{"compound": "Nb", "space_group": "Im-3m", "system": "+1.6% biaxial strain in the (110) plane", "method": "TM", "reflectivity R(λ = 589 nm) [%]": 55.08, "refractive index at 589 nm": 3.178, "extinction coefficient k at 589 nm": 3.293, "refractive index at 193 nm": 0.726, "extinction coefficient k at 193 nm": 2.778, "experiment": "unstrained Nb (Im-3m): refractive index = 3 (at 632.8 nm, ellipsometry)"}
{"compound": "AuGeSb", "space_group": "F-43m", "system": "+3% uniaxial strain along [110]", "method": "r2SCAN", "reflectivity R(λ = 589 nm) [%]": 67.04, "refractive index at 589 nm": 2.800, "extinction coefficient k at 589 nm": 4.420, "refractive index at 193 nm": 0.925, "extinction coefficient k at 193 nm": 2.218}
{"compound": "CrRhNi2", "space_group": "F222", "system": "-2.4% biaxial strain in the (001) plane", "method": "PBEsol", "remark": "doubtful: it relaxed to a cell whose proportions differ from the given one's by over 8%", "reflectivity R(λ = 589 nm) [%]": 75.56, "refractive index at 589 nm": 3.687, "extinction coefficient k at 589 nm": 6.194, "refractive index at 193 nm": 0.899, "extinction coefficient k at 193 nm": 2.079}
{"compound": "Pb2SnTiO6 (lead tin titanium oxide)", "space_group": "#123", "method": "G0W0+BSE", "reflectivity R(λ = 589 nm) [%]": 19.33, "refractive index at 589 nm": 2.570}
{"compound": "TiNbAl6", "space_group": "Cmme", "system": "at 8 GPa", "method": "rev-vdW-DF2", "reflectivity R(λ = 589 nm) [%]": 51.64, "extinction coefficient k at 589 nm": 2.672, "refractive index at 193 nm": 1.186, "extinction coefficient k at 193 nm": 3.318}
{"compound": "TiCo2NiSi5 (titanium cobalt nickel silicide)", "space_group": "#156", "system": "+1.6% uniaxial strain along [11-20]", "method": "PBEsol", "reflectivity R(λ = 589 nm) [%]": 49.26, "refractive index at 589 nm": 4.212, "extinction coefficient k at 589 nm": 2.458, "refractive index at 193 nm": 1.638, "extinction coefficient k at 193 nm": 2.740}
{"compound": "Ca2IrAlO6", "space_group": "C2/m", "system": "on the lattice of Ca2IrGaO6", "method": "r2SCAN", "reflectivity R(λ = 589 nm) [%]": 22.05, "refractive index at 589 nm": 1.974, "extinction coefficient k at 589 nm": 1.133, "refractive index at 193 nm": 2.024, "extinction coefficient k at 193 nm": 0.495}
{"compound": "In7N2P5", "space_group": "I-4m2", "method": "PBEsol", "reflectivity R(λ = 589 nm) [%]": 30.79, "refractive index at 589 nm": 3.272, "refractive index at 193 nm": 1.287, "extinction coefficient k at 193 nm": 2.409}
{"compound": "CuAsN2", "space_group": "Fdd2", "system": "I-4 order", "method": "PBEsol", "reflectivity R(λ = 589 nm) [%]": 32.55, "refractive index at 589 nm": 3.098, "extinction coefficient k at 589 nm": 1.256, "refractive index at 193 nm": 2.269, "extinction coefficient k at 193 nm": 1.329}
{"compound": "intermetallic Pt2NiAl3", "space_group": "#115", "method": "TM", "reflectivity R(λ = 589 nm) [%]": 64.72, "refractive index at 589 nm": 2.398, "extinction coefficient k at 589 nm": 3.954, "refractive index at 193 nm": 1.007, "extinction coefficient k at 193 nm": 1.783}
{"compound": "beta-magnesium orthosilicate", "system": "at 10 GPa", "method": "HSE06+BSE", "reflectivity R(λ = 589 nm) [%]": 7.089, "refractive index at 589 nm": 1.726, "experiment": "Mg2SiO4 (β, Imma) at ambient pressure: refractive index = 1.702 (polycrystal, at 589 nm, mean index, very fine-grained pseudo-isotropic sample)"}
{"compound": "Hf2Co3Si4", "space_group": "P-3m1", "method": "PBEsol", "reflectivity R(λ = 589 nm) [%]": 47.39, "refractive index at 589 nm": 3.330, "extinction coefficient k at 589 nm": 2.563, "refractive index at 193 nm": 1.589, "extinction coefficient k at 193 nm": 2.867}
{"compound": "1T-PdSe2", "space_group": "P-3m1", "system": "+2% uniaxial strain along [1-100]", "method": "PBEsol", "reflectivity R(λ = 589 nm) [%]": 74.52, "refractive index at 589 nm": 2.243, "extinction coefficient k at 589 nm": 4.970, "refractive index at 193 nm": 1.634, "extinction coefficient k at 193 nm": 1.069}
{"compound": "intermetallic Nb2Os3Sn2", "space_group": "#160", "system": "-2% uniaxial strain along [0001]", "method": "PBEsol", "reflectivity R(λ = 589 nm) [%]": 56.02, "refractive index at 589 nm": 5.662, "extinction coefficient k at 589 nm": 2.667, "refractive index at 193 nm": 1.492, "extinction coefficient k at 193 nm": 2.478}
{"compound": "TiPt2Se6", "space_group": "C2/m", "method": "r²SCAN+D3(BJ)", "reflectivity R(λ = 589 nm) [%]": 44.40, "refractive index at 589 nm": 4.015, "extinction coefficient k at 589 nm": 1.932, "refractive index at 193 nm": 1.741, "extinction coefficient k at 193 nm": 1.461}
{"compound": "WMo4Si3 (tungsten molybdenum silicide)", "space_group": "#140", "system": "+0.75% shear strain between [100] and [001]", "method": "r2SCAN", "reflectivity R(λ = 589 nm) [%]": 50.96, "refractive index at 589 nm": 3.546, "extinction coefficient k at 589 nm": 2.873, "refractive index at 193 nm": 2.171, "extinction coefficient k at 193 nm": 2.118}
{"compound": "Ba2TcO4", "space_group": "I4/mmm", "system": "on the lattice of Sr2TcO4", "method": "r2SCAN", "reflectivity R(λ = 589 nm) [%]": 2.478, "refractive index at 589 nm": 1.363, "extinction coefficient k at 589 nm": 0.081, "refractive index at 193 nm": 2.306, "extinction coefficient k at 193 nm": 0.740}
{"compound": "Au3Al", "space_group": "I4/mmm", "method": "r²SCAN+rVV10", "reflectivity R(λ = 589 nm) [%]": 67.71, "refractive index at 589 nm": 1.921, "extinction coefficient k at 589 nm": 3.907, "refractive index at 193 nm": 1.636, "extinction coefficient k at 193 nm": 1.483}
{"compound": "BaAgPTe4", "space_group": "#82", "method": "mBJ", "reflectivity R(λ = 589 nm) [%]": 23.75, "refractive index at 589 nm": 2.846, "extinction coefficient k at 589 nm": 0.374, "refractive index at 193 nm": 1.760, "extinction coefficient k at 193 nm": 1.701}
{"compound": "GaB3NP3", "space_group": "Pm", "method": "BEEF-vdW", "reflectivity R(λ = 589 nm) [%]": 28.05, "refractive index at 589 nm": 3.245, "extinction coefficient k at 589 nm": 0.143, "refractive index at 193 nm": 2.525, "extinction coefficient k at 193 nm": 3.153}
{"compound": "intermetallic MgTaCo2", "space_group": "#225", "system": "on the lattice of MgTaIr2", "method": "N12", "reflectivity R(λ = 589 nm) [%]": 54.90, "refractive index at 589 nm": 3.901, "extinction coefficient k at 589 nm": 3.253, "refractive index at 193 nm": 1.170, "extinction coefficient k at 193 nm": 1.776}
{"compound": "PbSnO3", "space_group": "Fd-3m", "method": "r²SCAN+rVV10", "reflectivity R(λ = 589 nm) [%]": 15.70, "refractive index at 589 nm": 2.183, "extinction coefficient k at 589 nm": 0.475, "refractive index at 193 nm": 1.965, "extinction coefficient k at 193 nm": 1.059}
{"compound": "WC", "space_group": "P4/nmm", "method": "r2SCAN", "reflectivity R(λ = 589 nm) [%]": 67.28, "refractive index at 589 nm": 2.050, "refractive index at 193 nm": 2.327}
{"compound": "intermetallic Ti3Fe4Sn", "space_group": "#123", "system": "on the lattice of Ti3Fe4Ga", "method": "r2SCAN", "reflectivity R(λ = 589 nm) [%]": 55.61, "refractive index at 589 nm": 4.880, "extinction coefficient k at 589 nm": 3.066, "refractive index at 193 nm": 1.341, "extinction coefficient k at 193 nm": 2.541}
{"compound": "Nb4CdGaC2 (niobium cadmium gallium carbide)", "space_group": "#187", "system": "on the lattice of Nb4InGaC2", "method": "r2SCAN", "reflectivity R(λ = 589 nm) [%]": 43.96, "refractive index at 589 nm": 3.216, "extinction coefficient k at 589 nm": 2.276, "refractive index at 193 nm": 2.095, "extinction coefficient k at 193 nm": 2.495}
{"compound": "AgZn2GaO4 (silver zinc gallium oxide)", "space_group": "#5", "method": "PBEsol", "remark": "doubtful: it relaxed to a cell whose proportions differ from the given one's by over 8%", "reflectivity R(λ = 589 nm) [%]": 14.35, "refractive index at 589 nm": 2.124, "extinction coefficient k at 589 nm": 0.399, "refractive index at 193 nm": 2.082, "extinction coefficient k at 193 nm": 0.686}
{"compound": "PTeSe3", "space_group": "#11", "system": "at 6 GPa", "method": "OFR2", "reflectivity R(λ = 589 nm) [%]": 46.77, "refractive index at 589 nm": 3.236, "extinction coefficient k at 589 nm": 2.524, "refractive index at 193 nm": 0.863, "extinction coefficient k at 193 nm": 2.102}
{"compound": "MgFeCu2N (magnesium iron copper nitride)", "space_group": "#123", "method": "r2SCAN", "reflectivity R(λ = 589 nm) [%]": 42.49, "refractive index at 589 nm": 2.150, "extinction coefficient k at 589 nm": 2.243, "refractive index at 193 nm": 1.387, "extinction coefficient k at 193 nm": 1.576}
{"compound": "PdIn", "space_group": "Pm-3m", "system": "+2.4% biaxial strain in the (110) plane", "method": "PBEsol", "reflectivity R(λ = 589 nm) [%]": 51.60, "refractive index at 589 nm": 1.826, "extinction coefficient k at 589 nm": 2.665, "extinction coefficient k at 193 nm": 2.196}
{"compound": "intermetallic Ca2ZnSn", "space_group": "#225", "system": "on the lattice of Ca2HgSn", "method": "r2SCAN", "reflectivity R(λ = 589 nm) [%]": 60.29, "refractive index at 589 nm": 1.992, "extinction coefficient k at 589 nm": 3.334, "refractive index at 193 nm": 0.625, "extinction coefficient k at 193 nm": 1.533}
{"compound": "In5GaP3Sb3", "space_group": "Pmm2", "system": "on the lattice of In5GaAs3Sb3", "method": "r2SCAN", "reflectivity R(λ = 589 nm) [%]": 37.95, "refractive index at 589 nm": 3.863, "refractive index at 193 nm": 0.943, "extinction coefficient k at 193 nm": 2.180}
{"compound": "CdMgSe2", "space_group": "Pmmn", "system": "on the lattice of PbMgSe2", "method": "HSE06", "reflectivity R(λ = 589 nm) [%]": 24.04, "refractive index at 589 nm": 2.870, "refractive index at 193 nm": 2.358, "extinction coefficient k at 193 nm": 1.492}